| Crystal | Symmetry | System | Theory | Formation energy [eV] |
|---|---|---|---|---|
| Cs$_{3}$TaTe$_{4}$ | No. 62 | neutral Te vacancy defect, Te-rich limit | r2SCAN+rVV10 | 3.2 |